DFT results

HSE06 on r2SCAN+rVV10 geometries run on polar orthorhombic (Pca21) Hf0.5Zr0.5O2 with Ti on 6.25% of the cation sites, (111) film at -2% biaxial strain, one quasi-random Hf15Zr15Ti2O64 cell, lowest unconstrained path found for polarization reversal in 32 formula units (remark: not checked against measurements) finished: polarisation switching barrier = 26.8 meV per formula unit
LDA run on wurtzite GaN alloyed with Er at 16.7% of the cation sites, zero stress, single Ga₄₀Er₈N₄₈ SQS, lowest-energy unconstrained switching path found, 48 f.u. reversed (remark: not checked against measurements) finished: polarisation switching barrier = 95.8 meV per formula unit
r²SCAN run on wurtzite AlN alloyed with Cr at 4.17% of the cation sites, zero stress, single Al₄₆Cr₂N₄₈ SQS, lowest-energy unconstrained switching path found, 48 f.u. reversed (remark: not checked against measurements) finished: polarisation switching barrier = 91.6 meV per formula unit
HSE06 on r2SCAN+rVV10 geometries run on Zn-Zr co-doped wurtzite AlN with 4.17% Zn and 4.17% Zr on the cation sites, zero stress, single Al₄₄Zn₂Zr₂N₄₈ SQS, lowest-energy unconstrained switching path found, 48 f.u. reversed (remark: not checked against measurements) finished: polarisation switching barrier = 81.2 meV per formula unit